| crystal | system | method | remark | result |
|---|---|---|---|---|
| substitutional S on the O site near the interface of amorphous HfO2 on monolayer WS2 | z = 3.0 Å into a-HfO2 (z = 0 at interface 1), bonding neighbors: 3 Hf | HSE06+D3(BJ) | one site in one model | net spin moment (charge state 0) 0.00 μB; length of the S atom's shortest bond, to Hf (charge state 0) 2.406 Å; intrinsic atomic orbital (IAO) charge of the S atom (charge state 0) -0.44 e |
| interstitial nitrogen near the interface of SiO2 on Si3N4 | d = 1.7 Å from interface 1 into a-SiO2, bonding: 3 Si (q = +1), 2 Si (q = -3) | HSE | one site in one model; the defect moves or rebonds away from this site; its depth differs with its charge | net spin moment (charge state -3) 0.00 μB; length of the N atom's shortest bond, to Si (charge state -3) 1.615 Å; intrinsic atomic orbital (IAO) charge of the N atom (charge state -3) -1.23 e |
| interstitial H near the pseudomorphic In0.5Ga0.5As/InP(001) interface | d = 1.1 Å from interface 1 into InP, 1 P bond(s) for q = +1, 2 In bond(s) for q = -1 | HSE | one site in one model | net spin moment (charge state 0) 1 μB; length of the H atom's shortest bond, to P (charge state 0) 1.449 Å; intrinsic atomic orbital (IAO) charge of the H atom (charge state 0) -0.01 e; largest Hirshfeld spin of one atom, on In (charge state 0) 0.36 μB |
| V_O with NH added, near the amorphous Al2O3/amorphous SiO2 interface | in the amorphous Al2O3, 1.2 Å away from interface 1 | HSE | one site in one model; the passivant doesn't stay bonded at the defect | net spin moment (charge state +1) 1 μB; largest Hirshfeld spin of one atom, on N (charge state +1) 0.70 μB |
| near-interfacial V_O defect with one H atom added, a-La2O3 on a-SiO2 | in the amorphous SiO2, 1.6 Å away from interface 1 | HSE | one site in one model; the passivant doesn't stay bonded at the defect; the defect moves or rebonds away from this site; its depth differs with its charge | net spin moment (charge state +3) 0.00 μB; length of the H atom's shortest bond, to O (charge state +3) 0.978 Å; intrinsic atomic orbital (IAO) charge of the H atom (charge state +3) 0.36 e |
| As vacancy near the As-terminated GaAs(001)/Al2O3 interface | 6.5 Å into the GaAs from interface 1, the upper As-terminated (001) face of GaAs against Al2O3, at a site bonded to 4 Ga | HSE | one site in one model | net spin moment (charge state 0) 1 μB; shortest distance across the vacancy, Ga-Ga (charge state 0) 2.80 Å; largest Hirshfeld spin of one atom, on Ga (charge state 0) 0.34 μB |
| interstitial O near the interface of SiO2 with GaN of either polarity | 5.1 Å into the GaN from interface 2, the N face, (000-1), of GaN against SiO2, bonded to 4 Ga at charge +2, bonded to 3 Ga at charge -2 | HSE | one site in one model | net spin moment (charge state 0) 0.00 μB; length of the O atom's shortest bond, to N (charge state 0) 1.429 Å; intrinsic atomic orbital (IAO) charge of the O atom (charge state 0) -0.52 e |
| an O vacancy with added 2 H near the interface of amorphous Al2O3 on monolayer WSe2 | 1.7 Å into the amorphous Al2O3 from interface 1 | HSE06+D3(BJ) | one site in one model; the passivant doesn't stay bonded at the defect | net spin moment (charge state +4) 0.00 μB |
| substitutional W on the Hf site near the interface of amorphous HfO2 on monolayer WSe2 | z = 3.4 Å into a-HfO2 (z = 0 at interface 1), bonding neighbors: 6 O | HSE06+D3(BJ) | one site in one model | net spin moment (charge state -2) 0.00 μB; length of the W atom's shortest bond, to O (charge state -2) 2.038 Å; intrinsic atomic orbital (IAO) charge of the W atom (charge state -2) 1.24 e |
| interstitial O near the interface of Al2O3 on cation-terminated In0.5Ga0.5As(001) | 0.8 Å into the In0.5Ga0.5As from interface 2, the lower cation-terminated (001) face of In0.5Ga0.5As against Al2O3, bonded to 1 As + 1 In at charge 0, bonded to 1 Ga + 2 In at charge -2 | HSE | one site in one model | net spin moment (charge state 0) 0.00 μB; length of the O atom's shortest bond, to As (charge state 0) 1.746 Å; intrinsic atomic orbital (IAO) charge of the O atom (charge state 0) -0.82 e |
| Si dangling bond (backed by two O and one Si) with Al in place of the Si near the interface of SiO2 on Si(001) (model 2) | in the amorphous SiO2, 0.9 Å away from interface 1 | HSE | one site in one model; the defect moves or rebonds away from this site | net spin moment (charge state -1) 1 μB; length of the Al atom's shortest bond, to O (charge state -1) 1.734 Å; intrinsic atomic orbital (IAO) charge of the Al atom (charge state -1) 1.15 e; largest Hirshfeld spin of one atom, on Si (charge state -1) 0.51 μB |
| Te on the S sublattice in 2D Janus WSSe (2H, free-standing monolayer) | - | HSE | such sites, shapes and spins missed their lab check | net spin moment (charge 0) 0.0 μB; distance from the Te atom to its nearest neighbour, W (charge 0) 2.71 Å; Bader charge of the Te atom (charge 0) -0.20 e |
| near-interfacial V_O defect with one S atom added, a-HfO2 on a-InGa3Zn2O8 | in the amorphous HfO2, 0.2 Å away from interface 1 | HSE | one site in one model; the passivant doesn't stay bonded at the defect | net spin moment (charge state +6) 0.00 μB; length of the S atom's shortest bond, to O (charge state +6) 1.522 Å; intrinsic atomic orbital (IAO) charge of the S atom (charge state +6) 1.68 e |
| substitutional S on the O site near the interface of amorphous SiO2 on monolayer MoS2 | z = 2.5 Å into a-SiO2 (z = 0 at interface 2), bonding neighbors: 2 Si | HSE06+D3(BJ) | one site in one model | net spin moment (charge state 0) 0.00 μB; length of the S atom's shortest bond, to Si (charge state 0) 2.115 Å; intrinsic atomic orbital (IAO) charge of the S atom (charge state 0) -0.46 e |
| O-vacancy complex with 2 N in place of 2 neighboring O, near the interface between amorphous ZrO2 and the amorphous Al2O3 beneath it | in the amorphous Al2O3, 0.1 Å away from interface 1 | HSE | one site in one model; the defect moves or rebonds away from this site | net spin moment (charge state -1) 1 μB; largest Hirshfeld spin of one atom, on Zr (charge state -1) 0.53 μB |
| near-interfacial nitrogen vacancy in the Si3N4/GaN(1-100) system | 6.3-Å depth into GaN relative to interface 2, bonded to 4 Ga atoms | HSE | one site in one model | net spin moment (charge state +1) 0.00 μB; shortest distance across the vacancy, Ga-Ga (charge state +1) 3.20 Å |
| zinc on the silicon site near the interface of a-SiO2 on a-InGaZnO4 | z = 2.3 Å into a-SiO2 (z = 0 at interface 1), bonding neighbors: 4 O | HSE | one site in one model | net spin moment (charge state -1) 1 μB; length of the Zn atom's shortest bond, to O (charge state -1) 1.821 Å; intrinsic atomic orbital (IAO) charge of the Zn atom (charge state -1) 1.53 e; largest Hirshfeld spin of one atom, on O (charge state -1) 0.89 μB |
| Ga on In's site beside a vacancy of Se in free-standing monolayer InSe | - | HSE | such sites, shapes and spins missed their lab check | net spin moment (charge 0) 0.0 μB; distance from the Ga atom to its nearest neighbour, Se (charge 0) 2.42 Å; Bader charge of the Ga atom (charge 0) 0.61 e; net spin moment (charge -1) 1 μB; distance from the Ga atom to its nearest neighbour, Se (charge -1) 2.50 Å; Bader charge of the Ga atom (charge -1) 0.43 e |
| H_i near the a-Al2O3/bixbyite In2O3(001) interface | on the a-Al2O3 side, 0.6 Å from interface 2, bonds: 1 O at charge +1, 2 Al at charge -1 | HSE | one site in one model | net spin moment (charge state 0) 1 μB; intrinsic atomic orbital (IAO) charge of the H atom (charge state 0) 0.05 e; largest Hirshfeld spin of one atom, on H (charge state 0) 0.57 μB |
| extra Y atom in amorphous SiOₓ with x = 1.5 | total charge +1, sample mean over the set of cells | r²SCAN | the glass is a bond-switching model | net spin moment (at the start of migration) 0.0 μB; distance from Y to its nearest atom (at the start of migration) 2.04 Å; strain energy of the glass (at the start of migration) 7.49 eV |
| Au on Si's site with added H near the interface of HfO2/SiO2 on Si0.75Ge0.25(001) strained to Si | 3.0 Å into the Si0.75Ge0.25 from interface 1, the upper (001) face of Si0.75Ge0.25 against SiO2 | HSE | one site in one model | net spin moment (charge state -1) 1 μB; largest Hirshfeld spin of one atom, on Si (charge state -1) 0.21 μB |
| Sb_Se in free-standing monolayer 1T-SnSe2 | - | HSE | a carrier spreads over the cell; such sites, shapes and spins missed their lab check | net spin moment (charge 0) 1 μB; distance from the Sb atom to its nearest neighbour, Se (charge 0) 2.58 Å; height of the Sb atom above the sheet's outer atomic plane (charge 0) 0.35 Å; Bader charge of the Sb atom (charge 0) 0.58 e |
| near-interfacial V_O defect with one N atom added, a-HfO2 on a-In2O3 | in the amorphous HfO2, 5.4 Å away from interface 1 | HSE | one site in one model; the passivant doesn't stay bonded at the defect | net spin moment (charge state +5) 0.00 μB; length of the N atom's shortest bond, to O (charge state +5) 1.240 Å; intrinsic atomic orbital (IAO) charge of the N atom (charge state +5) 0.36 e |
| Ge dangling bond (backed by two Ge and one Si) with added OH near the interface of SiO2 on relaxed Si0.25Ge0.75(001) | depth in Si0.25Ge0.75 = 0.5 Å, relative to interface 2 | HSE | one site in one model; the passivant doesn't stay bonded at the defect; the defect moves or rebonds away from this site; its rebonding leaves an atom further out short of a bond; its depth differs with its charge | net spin moment (charge state -1) 1 μB; largest Hirshfeld spin of one atom, on Ge (charge state -1) 0.49 μB |
| O vacancy in the interfacial region of orthorhombic HfO2(100) on amorphous SiO2 | site with 1 Hf and 1 Si neighbors in amorphous SiO2, 0.6 Å away from interface 1 | HSE | one site in one model | net spin moment (charge state 0) 0.00 μB; shortest distance across the vacancy, Si-Hf (charge state 0) 4.71 Å |
| H_i close to the Ge(001)–SiO2 boundary | d = 1.0 Å from interface 2 into a-SiO2, bonding: 1 O (q = +1), 1 O (q = -1) | HSE | one site in one model; the H stays a proton, with its electrons on the stack's own atoms | net spin moment (charge state 0) 1 μB; length of the H atom's shortest bond, to O (charge state 0) 0.965 Å; intrinsic atomic orbital (IAO) charge of the H atom (charge state 0) 0.42 e; largest Hirshfeld spin of one atom, on Ge (charge state 0) 0.48 μB |
| C on Si's site with added F near the interface of nitrided SiO2 on the polar faces of 4H-SiC | 5.8 Å into the 4H-SiC from interface 1, the Si face, (0001), of 4H-SiC against nitrided SiO2 | HSE | one site in one model | net spin moment (charge state 0) 1 μB; largest Hirshfeld spin of one atom, on C (charge state 0) 0.45 μB |
| V_As near the HfO2/GaAs(001) interface (Ga-terminated GaAs) | 1.8 Å deep in GaAs, measured from interface 1 (upper cation-terminated (001) face of GaAs against HfO2), 4 Ga neighbours | HSE | one site in one model | net spin moment (charge state +1) 0.00 μB; shortest distance across the vacancy, Ga-Ga (charge state +1) 2.76 Å |
| Zn on Ga's site with added H near the interface of Al2O3 on GaN(0001) | 3.4 Å into the GaN from interface 1, the Ga face, (0001), of GaN against Al2O3 | HSE | one site in one model | net spin moment (charge state 0) 0.00 μB |
| O vacancy decorated with 2 H atoms in the interfacial region of HfO2 on Si(001) | 6.5 Å into the amorphous HfO2 from interface 1, the upper (001) face of silicon against HfO2 | HSE | one site in one model; the passivant doesn't stay bonded at the defect; its depth differs with its charge | net spin moment (charge state +4) 0.00 μB |
| •N≡Ga3 dangling bond with an added F, near the interface of SiO2 on polar-face Al0.25Ga0.75N | depth 1.1 Å in the Al0.25Ga0.75N, N-polar (000-1) face against SiO2, interface 2 | HSE | one site in one model; the passivant doesn't stay bonded at the defect; the defect moves or rebonds away from this site | net spin moment (charge state -1) 1 μB; length of the F atom's shortest bond, to Si (charge state -1) 1.785 Å; intrinsic atomic orbital (IAO) charge of the F atom (charge state -1) -0.52 e; largest Hirshfeld spin of one atom, on N (charge state -1) 0.74 μB |
| O vacancy in the interfacial region of orthorhombic Hf0.5Zr0.5O2(100) on amorphous Al2O3 | interface 1, 3.3 Å deep in orthorhombic Hf0.5Zr0.5O2, 1 bonds to Hf and 2 to Zr | HSE | one site in one model | net spin moment (charge state -2) 0.00 μB; shortest distance across the vacancy, Zr-Hf (charge state -2) 2.98 Å |